First-principles data

* C3HSe (P-1): r2SCAN+D4 calculated density 2.88 g/cm3
* KZnInCl₄ (No. 62): r2SCAN+rVV10 calculated density 3.06 g/cm3, formation energy ΔEcp relative to the most competing phases 1 meV per atom, cohesive energy (E_coh) 3.08 eV atom⁻¹
* LiSiON (No. 62): DFT-r2SCAN calculated density 2.77 g/cm3, formation energy ΔEcp relative to the most competing phases 48 meV per atom, cohesive energy (E_coh) 5.46 eV atom⁻¹
* CaTaO3 (Cmcm): r2SCAN+rVV10 calculated density 7.73 g/cm3, formation energy ΔEcp relative to the most competing phases 132 meV per atom, cohesive energy (E_coh) 6.93 eV atom⁻¹, electronic density of states at the Fermi level N(EF) 0.30 per eV per atom
* Ra₈HfSn₃O₁₆ (No. 139), without spin polarization: DFT-r2SCAN calculated density 8.82 g/cm3, cohesive energy (E_coh) 5.32 eV atom⁻¹
* KTaMoO6 (Pm): DFT-r2SCAN calculated density 5.65 g/cm3, cohesive energy (E_coh) 6.01 eV atom⁻¹
* Ac₃Ir (No. 160): DFT-r2SCAN calculated density 8.90 g/cm3, cohesive energy (E_coh) 4.85 eV atom⁻¹
* K₄Au₆S₅ (No. 190): DFT-PBEsol calculated density 6.39 g/cm3
* Cs₂BiReO₆ (No. 160): DFT-r2SCAN calculated density 7.28 g/cm3, formation energy ΔEcp relative to the most competing phases 115 meV per atom, cohesive energy (E_coh) 4.54 eV atom⁻¹
* Al₂WO₆ (No. 162): r2SCAN+rVV10 calculated density 6.66 g/cm3, formation energy ΔEcp relative to the most competing phases 18 meV per atom, cohesive energy (E_coh) 6.55 eV atom⁻¹
* CaYAgS₃ (No. 164): DFT-r2SCAN calculated density 3.90 g/cm3, formation energy ΔEcp relative to the most competing phases 97 meV per atom, cohesive energy (E_coh) 4.76 eV atom⁻¹, electronic density of states at the Fermi level N(EF) 0.14 per eV per atom
* LiMgPt₂ (No. 194): DFT-PBE calculated density 11.46 g/cm3, formation energy ΔEcp relative to the most competing phases 183 meV per atom, cohesive energy (E_coh) 4.10 eV atom⁻¹, electronic density of states at the Fermi level N(EF) 0.46 per eV per atom
* Pt₂Be₃ (No. 139): r2SCAN+rVV10 calculated density 12.96 g/cm3, formation energy ΔEcp relative to the most competing phases 36 meV per atom, cohesive energy (E_coh) 5.43 eV atom⁻¹, electronic density of states at the Fermi level N(EF) 0.37 per eV per atom
* AgSn₃P₄ (No. 221): DFT-r2SCAN calculated density 6.00 g/cm3, electronic density of states at the Fermi level N(EF) 0.345 per eV per atom
* TeSe₂ (No. 164): optB86b-vdW calculated density 5.87 g/cm3, formation energy ΔEcp relative to the most competing phases -12 meV per atom, electronic density of states at the Fermi level N(EF) 0.01 per eV per atom
* Li₂LaAg (No. 63): DFT-r2SCAN calculated density 4.54 g/cm3, formation energy ΔEcp relative to the most competing phases 39 meV per atom, cohesive energy (E_coh) 2.58 eV atom⁻¹, electronic density of states at the Fermi level N(EF) 0.67 per eV per atom
* SrRuCdH6 (F-43m): DFT-r2SCAN calculated density 5.45 g/cm3, formation energy ΔEcp relative to the most competing phases 4 meV per atom, cohesive energy (E_coh) 2.92 eV atom⁻¹
* CaAu (No. 63): DFT-r2SCAN calculated density 7.83 g/cm3, electronic density of states at the Fermi level N(EF) 0.64 per eV per atom
* NaRu₂As₂ (No. 139): rev-vdW-DF2 calculated density 6.90 g/cm3, electronic density of states at the Fermi level N(EF) 0.49 per eV per atom
* Tl2Cu2HfTe4 (C2/m): r2SCAN+rVV10 calculated density 8.29 g/cm3, formation energy ΔEcp relative to the most competing phases 11 meV per atom, cohesive energy (E_coh) 3.77 eV atom⁻¹
* CsInTe2 (I4/mcm): r2SCAN+rVV10 calculated density 5.38 g/cm3, formation energy ΔEcp relative to the most competing phases -73 meV per atom, cohesive energy (E_coh) 3.03 eV atom⁻¹
* Ag2BeCl6 (C222): r2SCAN+rVV10 calculated density 3.63 g/cm3, formation energy ΔEcp relative to the most competing phases 43 meV per atom, cohesive energy (E_coh) 2.92 eV atom⁻¹, electronic density of states at the Fermi level N(EF) 0.23 per eV per atom
* BaInGa₃ (No. 107): DFT-r2SCAN calculated density 6.26 g/cm3, formation energy ΔEcp relative to the most competing phases 30 meV per atom, cohesive energy (E_coh) 3.07 eV atom⁻¹, electronic density of states at the Fermi level N(EF) 0.30 per eV per atom
* LiAlTe2 (I-42d): r2SCAN+rVV10 calculated density 4.05 g/cm3, formation energy ΔEcp relative to the most competing phases -56 meV per atom, cohesive energy (E_coh) 3.42 eV atom⁻¹